1. Ti2Mo2S5Te3 (space group P3m1), +2.25% uniaxial strain along [1-100]: r²SCAN+D3(BJ) density of states within about 0.4 eV of the Fermi level 0.393 states/eV per atom, energy relative to the unstrained cell 2.977 meV/atom, uniaxial stress, positive in tension 2.314 GPa